crystal; symmetry; system; method; min. optical phonon freq. at Γ (imag. as negative) [cm⁻¹]
CoPdNi4; P3m1; +2.4% [11-20] uniaxial strain, lateral dimensions fixed; r2SCAN; 60.79